Calculated properties

Q: What does r²SCAN+rVV10 shifted to the HSE06 gap give for CuIn$_{3}$Se$_{5}$ (copper indium selenide) (P1, No. 1)?
A: The zero-frequency electronic refractive index is 2.80, the electronic contribution to the dielectric constant is 7.84, the real part of the complex refractive index at 589 nm is 3.07, the static electronic birefringence is 0.066, the birefringence value (Δn) at λ = 589 nm is 0.145 and the optical absorption edge at 1 μm⁻¹ (direct transitions only) is 1.25 eV.

Task: estimate the r2SCAN result for the Fe-Ni-Al compound FeNi$_{4}$Al$_{5}$ (P4/mmm, No. 123).
Answer: Fermi-level density of states 0.40 per eV per atom

Task: estimate the r2SCAN result for Hf$_{2}$TaVGe$_{2}$ (hafnium tantalum vanadium germanide) (Immm, No. 71).
Answer: ε$_{2}$ at 3 eV excluding the intraband (Drude) term 14 and ε$_{2}$ at 5 eV excluding the intraband (Drude) term 10

Task: estimate the r²SCAN+rVV10 shifted to the HSE06 gap result for K$_{2}$PbPuTe$_{4}$ (potassium lead plutonium telluride) (P2/m, No. 10).
Answer: 589 nm refractive index for polarization 35° off the c-axis 2.65, refractive index n at 53° from [100] (λ = 589 nm) 3.03 and index of refraction along b at a wavelength of 589 nm 3.19